Simulation summary

At the r2SCAN+rVV10 level, melt-quenched amorphous Si–Zr–B–O (25.1 at.% Si, 5.4 at.% Zr, 3.4 at.% B and 66.1 at.% O) (remark: a learned potential made the glass) shows a harmonic heat capacity (100 K) of 0.247 J/(g K), a harmonic heat capacity (150 K) of 0.379 J/(g K), a harmonic heat capacity (200 K) of 0.491 J/(g K), a harmonic heat capacity (250 K) of 0.584 J/(g K), a harmonic heat capacity (300 K) of 0.662 J/(g K) and a harmonic heat capacity (400 K) of 0.780 J/(g K).
According to HSE06, an interstitial Cl atom in melt-quenched amorphous SiO2 (average over sites) (remark: this method missed its lab check; a learned potential made the glass; HSE06 spreads holes too much in silica) has a vertical level above valence band (charge +1 to 0) of 5.63 eV, a vertical level below conduction band (charge +1 to 0) of 1.86 eV, a vertical level above valence band (charge 0 to -1) of 4.93 eV, a vertical level below conduction band (charge 0 to -1) of 2.56 eV, a vertical level above valence band (charge -1 to 0) of 1.53 eV and a vertical level below conduction band (charge -1 to 0) of 5.96 eV.
At the r²SCAN level, melt-quenched amorphous Hf27.1Ta3.9Si1.6O67.3 (remark: a learned potential made the glass) shows a static dielectric constant of 17.644.
At the r2SCAN+rVV10 level, melt-quenched amorphous Al–Ba–Zr–Si–O (15.3 at.% Al, 9.8 at.% Ba, 7.8 at.% Zr, 6.3 at.% Si and 60.9 at.% O) (remark: a learned potential made the glass) shows a harmonic heat capacity (100 K) of 0.204 J/(g K), a harmonic heat capacity (150 K) of 0.300 J/(g K), a harmonic heat capacity (200 K) of 0.377 J/(g K), a harmonic heat capacity (250 K) of 0.438 J/(g K), a harmonic heat capacity (300 K) of 0.486 J/(g K) and a harmonic heat capacity (400 K) of 0.551 J/(g K).